NbTi3Ge2 [I4mm]
functional: r2SCAN
lowest optical phonon at the zone centre (negative if imaginary): 117.2 cm⁻¹

Sn$_6$SiO$_8$ [F$\bar{4}$3m]
functional: r2SCAN
lowest optical phonon at the zone centre (negative if imaginary): -88.98 cm⁻¹

MgZr2Rh [P4mm], at 1.5 GPa
functional: HISS
lowest optical phonon at the zone centre (negative if imaginary): 132.6 cm⁻¹

BaLaCu$_2$Bi$_2$ [P$\bar{3}$m1]
functional: SevenNet-0 (machine-learned potential)
lowest optical phonon at the zone centre (negative if imaginary): 35.92 cm⁻¹

PbBrI [R-3m], +1% biaxial strain in the (0001) plane
functional: rVV10
lowest optical phonon at the zone centre (negative if imaginary): 19.04 cm⁻¹

BaCu2Se2 [P-3m1]
functional: HISS+SOC
lowest optical phonon at the zone centre (negative if imaginary): 47.19 cm⁻¹

YZnPO [R$\bar{3}$m]
functional: r2SCAN
lowest optical phonon at the zone centre (negative if imaginary): 85.89 cm⁻¹

L21 NbCo$_2$Al, +0.8% (001) biaxial strain
functional: MACE-MPA-0 (machine-learned potential)
lowest optical phonon at the zone centre (negative if imaginary): 150.3 cm⁻¹

RuNi2Ag [R-3m]
functional: PBEsol
lowest optical phonon at the zone centre (negative if imaginary): 70.69 cm⁻¹

BaOsO$_3$ [Pm$\bar{3}$m], at 16 GPa
functional: r2SCAN
lowest optical phonon at the zone centre (negative if imaginary): 145.0 cm⁻¹

ordered Al$_{0.25}$In$_{0.75}$Se [Pm$\bar{3}$m], at the lattice parameters of AlIn$_3$Te$_4$
functional: PBEsol
lowest optical phonon at the zone centre (negative if imaginary): -127.7 cm⁻¹

Ta4Mo3 [P6/mmm]
functional: PBEsol
lowest optical phonon at the zone centre (negative if imaginary): 91.47 cm⁻¹
resistivity from phonons at 300 K (in the basal plane): 46.10 μΩ cm
resistivity from phonons at 300 K (along c): 44.49 μΩ cm
electron-phonon coupling constant λ: 0.776
electrons' mean free path at 300 K: 3.036 nm

CdIn$_4$P$_4$Se [R3m]
functional: HSE06
lowest optical phonon at the zone centre (negative if imaginary): 34.35 cm⁻¹

ordered Ga$_2$SnTe$_{0.5}$S$_{0.5}$ [I$\bar{4}$]
functional: PET-MAD-S 1.6 (machine-learned potential)
lowest optical phonon at the zone centre (negative if imaginary): 49.54 cm⁻¹

Ti$_2$Co$_3$Al [Cmmm]
functional: PET-OMat-S (machine-learned potential)
lowest optical phonon at the zone centre (negative if imaginary): 145.9 cm⁻¹

NbInO$_2$ [R$\bar{3}$m]
functional: MACE-MPA-0 (machine-learned potential)
lowest optical phonon at the zone centre (negative if imaginary): 53.58 cm⁻¹

Al$_3$P$_2$As [Imm2], at 1 GPa
functional: PBEsol
lowest optical phonon at the zone centre (negative if imaginary): 104.1 cm⁻¹
mean lattice thermal conductivity at 300 K: 41.16 W/(m K)
mean lattice thermal conductivity at 300 K with a single isotope of each element: 41.16 W/(m K)

ordered Ba$_{0.5}$Sr$_{0.25}$Ca$_{0.25}$Se [P2/m]
functional: PBEsol
lowest optical phonon at the zone centre (negative if imaginary): 57.75 cm⁻¹
mean electronic relative permittivity: 5.638
mean lattice thermal conductivity at 300 K: 4.095 W/(m K)
mean lattice thermal conductivity at 300 K with a single isotope of each element: 4.164 W/(m K)
long-wavelength refractive index (mean over directions): 2.374

BaScF$_5$ [P4/mmm]
functional: PBEsol
lowest optical phonon at the zone centre (negative if imaginary): 91.95 cm⁻¹
mean electronic relative permittivity: 2.966
long-wavelength refractive index (mean over directions): 1.722
birefringence (extraordinary less ordinary index): -0.050

Sn$_7$S$_2$SeTe$_4$ [R3m]
functional: PET-MAD-S 1.6 (machine-learned potential)
lowest optical phonon at the zone centre (negative if imaginary): 18.95 cm⁻¹

Na$_2$SiTeO$_6$ [R3]
functional: r2SCAN
lowest optical phonon at the zone centre (negative if imaginary): 193.9 cm⁻¹
mean electronic relative permittivity: 2.975
long-wavelength refractive index (mean over directions): 1.725
birefringence (extraordinary less ordinary index): -0.190

ordered In$_{0.5}$Al$_{0.5}$P$_{0.5}$Sb$_{0.5}$ [Pmm2]
functional: r2SCAN
lowest optical phonon at the zone centre (negative if imaginary): 35.54 cm⁻¹

Zn$_2$SiO$_4$ (zinc silicate) [I$\bar{4}$2d]
functional: PBEsol
lowest optical phonon at the zone centre (negative if imaginary): 101.2 cm⁻¹
mean lattice thermal conductivity at 300 K: 9.506 W/(m K)
lattice thermal conductivity across the c axis at 300 K: 9.225 W/(m K)
lattice thermal conductivity along the c axis at 300 K: 10.07 W/(m K)
mean lattice thermal conductivity at 300 K with a single isotope of each element: 9.726 W/(m K)

AgSnGaF$_6$ [P3], +3% (0001) biaxial strain
functional: PBEsol
lowest optical phonon at the zone centre (negative if imaginary): 65.32 cm⁻¹
mean electronic relative permittivity: 3.160
long-wavelength refractive index (mean over directions): 1.778
birefringence (extraordinary less ordinary index): -0.106

Ti$_2$PtAl$_3$ [R$\bar{3}$m]
functional: PBEsol
lowest optical phonon at the zone centre (negative if imaginary): 90.70 cm⁻¹

CaZnO2 [R-3m]
functional: PBEsol
lowest optical phonon at the zone centre (negative if imaginary): 133.6 cm⁻¹

As4S3O [P1], -3% biaxial strain in the (001) plane
functional: PET-OMAD-S+D3(BJ) (machine-learned potential)
lowest optical phonon at the zone centre (negative if imaginary): 34.05 cm⁻¹

ordered NaIn$_{0.5}$Ga$_{0.5}$Se$_2$ [I$\bar{4}$], at 1.5 GPa
functional: HSE06
lowest optical phonon at the zone centre (negative if imaginary): 52.84 cm⁻¹

Cs$_2$LiInF$_6$ [P$\bar{3}$m1], +0.75% [11$\bar{2}$0]/[0001] shear strain
functional: PET-OMAD-S (machine-learned potential)
lowest optical phonon at the zone centre (negative if imaginary): 39.25 cm⁻¹

ordered InTe$_{0.5}$Se$_{0.5}$ [Cm]
functional: optB88-vdW
remark: doubtful: it relaxed to a cell whose proportions differ from the given one's by over 8%
lowest optical phonon at the zone centre (negative if imaginary): 49.36 cm⁻¹

HfCdGa$_2$ [P4/mmm]
functional: HSE06
lowest optical phonon at the zone centre (negative if imaginary): 102.4 cm⁻¹

Ga$_4$NP$_2$Sb [P3m1], -1% [1$\bar{1}$00] uniaxial strain
functional: MACE-MPA-0 (machine-learned potential)
lowest optical phonon at the zone centre (negative if imaginary): 40.98 cm⁻¹